Ba3Mn2O8 (space group R-3m, no. 166) / r2SCAN+U / elastic shear modulus 35 GPa / Young's modulus of elasticity 91 GPa
Ca2SnGeO6 (space group R3, no. 146) / hybrid DFT (HSE06) / calculated smallest direct gap 5.32 eV / calculated E_g^SOC 5.11 eV
CsCuHfTe3 (space group P21/m), temperature: 600, bands: hse06 / Boltzmann transport with scattering in proportion to the density of states (r2SCAN's bands fitted to HSE06's, with spin-orbit coupling) / undoped Seebeck coefficient at 600 K (scattering rate proportional to the DOS) 213 uV/K
B2AsP (space group P-4m2, no. 115), (001) face / r2SCAN+rVV10 (remark: may be polar) / surface energy σ 2.09 J/m^2
LiScGe (space group P-62m, no. 189), (10-10) face / DFT (r2SCAN) / surface energy σ 1.41 J/m^2
orthorhombic SrPbO3 (space group Pnma), carriers: electrons, per-atom: 0.05 / DFT (r2SCAN) / r2SCAN-calculated critical temperature for superconductivity at an electron doping level of 0.05 per atom 1.6 K / anisotropic T_c at a doping of 0.05 electrons per atom (r2SCAN) 1.6 K / λ (r2SCAN, electron doping of 0.05 e/atom) 0.42 / r2SCAN logarithmically averaged phonon energy ħω_log with 0.05 added electrons per atom 33.4 meV
TiMo2C2 (space group Cmcm, no. 63) / r2SCAN with the coupling to phonons / r2SCAN electronic specific heat coefficient γ, including any spin-orbit correction 11.67 mJ/(mol K²)
KZnAlS3 (space group Cc, no. 9) / DFT (r2SCAN) / highest piezoelectric coupling k² for thickness-longitudinal vibration 1.1 % / d_33,max 7.9 pC/N / maximum longitudinal piezoelectric stress coefficient 0.24 C m⁻² / largest thin-film transverse piezoelectric coefficient e31,f 0.32 C m⁻² / maximum piezoelectric voltage constant g_33 106.1 mV m/N / max. harvester FoM e31,f²/ε 1.4 GPa
K2PdPt3S6 (space group R-3m, no. 166) / optB86b-vdW / total magnetic moment per atom 0.00 Bohr magnetons per atom
Ti2VC3 (space group P63/mmc, no. 194) / DFT-PBEsol / heat of formation -0.76 eV atom⁻¹
Hf4Ru7As6 (space group Im-3m, no. 229) / DFT-PBEsol / density ρ 11.87 g/cm^3 / decomposition energy (negative if stable) -18 meV per atom / total density of states (TDOS) at E_F 0.48 per eV per atom
TaBeB (space group C2/m, no. 12), (31-2) face / DFT (r2SCAN) / electron work function 4.67 eV